r2SCAN run on cubic CsB3H3 (space group Fm-3m, #225), neutral Cs self-interstitial (Cs_i), 28-atom cell finished: maximum displacement of a host atom from its unrelaxed position = 0.761 Å
r2SCAN run on orthorhombic TiMoSi (space group Pnma, #62), neutral N interstitial (N_i), 24-atom cell finished: maximum displacement of a host atom from its unrelaxed position = 0.511 Å
r2SCAN run on rhombohedral Ag3CuF8 (space group R-3m, #166), neutral Ag self-interstitial (Ag_i), 24-atom cell finished: maximum displacement of a host atom from its unrelaxed position = 0.332 Å
HSE06 run on monoclinic BeZn5S3Se3 (space group Cm, #8), neutral Be self-interstitial (Be_i), 36-atom cell finished: maximum displacement of a host atom from its unrelaxed position = 1.467 Å
r2SCAN run on tetragonal TiTaRu6 (space group P4/mmm, #123), neutral C interstitial (C_i), 32-atom cell finished: maximum displacement of a host atom from its unrelaxed position = 0.154 Å
r2SCAN run on monoclinic K2SnZrSe4 (space group P2/m, #10), neutral Se self-interstitial (Se_i), 32-atom cell finished: maximum displacement of a host atom from its unrelaxed position = 1.215 Å
HSE06 run on In2Al5AsSb6 (space group Imm2), neutral O interstitial, 28-atom cell finished: maximum displacement of a host atom from its unrelaxed position = 0.567 Å
HSE06 run on beta-KSiH3, neutral H self-interstitial (H_i), 40-atom cell finished: maximum displacement of a host atom from its unrelaxed position = 0.271 Å
r2SCAN run on orthorhombic Mo2Rh5Co (space group Amm2, #38), neutral O interstitial (O_i), 32-atom cell finished: maximum displacement of a host atom from its unrelaxed position = 0.316 Å
r2SCAN run on monoclinic Ta5TiC5Si (space group Cm, #8), neutral C self-interstitial (C_i), 36-atom cell (remark: doubtful: the result may have an error that comes from the set-up or the analysis) finished: maximum displacement of a host atom from its unrelaxed position = 2.121 Å
PBEsol run on tetragonal Li2BaNb2O7 (space group I4/mmm, #139), neutral Nb self-interstitial (Nb_i), 24-atom cell finished: maximum displacement of a host atom from its unrelaxed position = 2.523 Å
r2SCAN+D3(BJ) run on monoclinic Hf3ZrSe6Te2 (space group P2/m, #10), neutral Se self-interstitial (Se_i), 24-atom cell finished: maximum displacement of a host atom from its unrelaxed position = 1.304 Å